Simulation summary

* GaAlP2 (gallium aluminum phosphide) (space group P3m1), -2% uniaxial deformation along [11-20]: r²SCAN average volume per atom 20.2 Å³/atom
* cubic cesium lead tribromide, -1.2% uniaxial deformation along [110]: GGA-PBE ρ 4.455 g/cm³, avg. NN distance rNN 3.240 Å, minimum first-shell coordination distance d_min of Br 2.998 Å, first-shell Br bond distance (max.) 3.005 Å, mean ε_trans 0.449 %; vs observed: unstrained CsPbBr3 (orthorhombic, Pnma): density = 4.86 g/cm³
* Sn4S3Se5 (space group Cm), Cm order with 50% unlike pairs: PET-OMat-S+D3(BJ) (machine-learned potential) formation energy -0.43 eV per atom
* Ba2NiCo2O6 (barium nickel cobalt oxide) (space group R-3m): PBE+U unit cell dimension a 5.871 Å, cell parameter along the c axis 16.43 Å
* Ir3CoO6 (space group Cmmm): r²SCAN highest spin moment of any atom 2.650 μB
* tungsten disulphide (WS2), two-dimensional (2D) nanosheet, under an in-plane biaxial strain of -0.75%: r²SCAN avg. NN distance rNN 2.404 Å, out-of-plane distance between the outermost atoms 3.134 Å, minimum first-shell coordination distance d_min of W 2.404 Å, first-shell W bond distance (max.) 2.404 Å
* Mn-Co-Pd-Ni compound MnCoPdNi (space group Pmmm): LDA total magnetic moment per atom 1.36 Bohr magnetons per atom
* NaLi3Ta2Nb2O12 (space group Cm), +1.5% biaxial strain in the (001) plane: CHGNet 0.3.0+D3(BJ) (machine-learned potential) average volume per atom 15.1 Å³/atom
* Pt4GeSi3 (space group Pm): GGA-PBE average volume per atom 15.8 Å³/atom
* Li2Co3BiO8 (lithium cobalt bismuth oxide) (space group R-3m): PBE+U formation energy -1.59 eV per atom
* K6PbNiO5 (potassium lead nickel oxide) (space group P-1): PBE+U total magnetic moment per atom 0.15 Bohr magnetons per atom
* Ba2PtCdC6 (barium platinum cadmium carbide) (space group Fm-3m): GGA-PBE (remark: doubtful: it includes the strain energy of another functional's geometry) formation energy 1.98 eV per atom